α-Al2O3 in R-3c, #167, complex formed by a vacant Al site and a substitutional C impurity at the Al site, defect charge -1, electron spin 1/2, point symmetry ~C1
functional: PBEsol on HSE06 geometries
total net spin on aluminum atoms: -0.01 electrons
total net spin on carbon atoms: 0.00 electrons
total net spin on oxygen atoms: 1.01 electrons